Computed values

When SrPdRuGe₂ (space group I4̄m2, #119) is calculated with GGA-PBEsol (remark: without LO-TO splitting), the top optical phonon is 253 cm⁻¹.